Calculated properties

1. GeSeS (space group P2/m), on the lattice of SiSeS: LDA (VWN) density of states within about 0.2 eV of the Fermi level 0.203 states/eV per atom
2. HfVSe2Te2 (space group P-6m2), on the lattice of HfMoSe2Te2: BEEF-vdW density of states within about 0.2 eV of the Fermi level 0.504 states/eV per atom, spin polarisation near the Fermi level 25.13 %, largest spin moment on one atom 1.232 μB
3. B2 CoAl (space group Pm-3m), +3% biaxial strain in the (111) plane: DFT-r2SCAN density of states within about 0.2 eV of the Fermi level 0.450 states/eV per atom, mean Fermi velocity 2.901 10⁵ m/s, energy relative to the unstrained cell 27.47 meV/atom, mean in-plane stress, positive in tension 12.38 GPa
4. L12 NiPt3: WC density of states within about 0.2 eV of the Fermi level 1.623 states/eV per atom, mean Fermi velocity 2.904 10⁵ m/s, largest spin moment on one atom 0.729 μB
5. InVSe2 (space group P-6m2), +0.75% shear strain between [0001] and [1-100]: SCAN density of states within about 0.2 eV of the Fermi level 0.560 states/eV per atom, mean Fermi velocity 3.584 10⁵ m/s
6. NbRh3Ga2 (space group P4/mmm): DFT-r2SCAN density of states within about 0.2 eV of the Fermi level 0.321 states/eV per atom
7. V3TiC4 (space group Cmmm): optB86b-vdW density of states within about 0.2 eV of the Fermi level 0.524 states/eV per atom
8. Ti2SSeTe2 (space group P3m1): DFT (LDA) density of states within about 0.2 eV of the Fermi level 0.860 states/eV per atom
9. eta-Ti3N2, at 20 GPa: DFT-r2SCAN density of states within about 0.2 eV of the Fermi level 0.377 states/eV per atom
10. Lu2ZrIn (space group P4/mmm): LDA (VWN) density of states within about 0.2 eV of the Fermi level 0.976 states/eV per atom, mean Fermi velocity 3.229 10⁵ m/s
11. HfTiNbZn (space group P4mm): HSEsol density of states within about 0.2 eV of the Fermi level 0.899 states/eV per atom, mean Fermi velocity 3.924 10⁵ m/s
12. Ag5Sn (space group R32), +3.6% biaxial strain in the (10-10) plane: rVV10 density of states within about 0.2 eV of the Fermi level 0.261 states/eV per atom